RuAl intermetallic (Pm-3m, no. 221), Ti randomly substituted for Al, 6% of Al sites, equivalent to 2.8 per 100 total lattice sites by DFT-PBEsol -> closest Ti···Ti contact 3.05 Å, closest Ti···Al contact 2.93 Å, closest Ti···Ru contact 2.57 Å, closest Al···Al contact 2.95 Å, closest Al···Ru contact 2.56 Å, closest Ru···Ru contact 2.93 Å